Simulation summary

Formula	Symmetry	Case	Functional	Remark	Result
In2Pt	Fm-3m	+2.25% [110] uniaxial strain	DFT-r2SCAN	-	density of states within about 0.2 eV of the Fermi energy 0.365 states/eV per atom; average Fermi velocity 11.76 10⁵ m/s; E_strain 3.423 meV per atom; uniaxial normal stress (compression negative) 2.167 GPa
WYN3	R3c	-3% [11-20] uniaxial strain	DFT-r2SCAN	without LO-TO splitting	highest-frequency Γ mode without LO–TO splitting 992 cm-1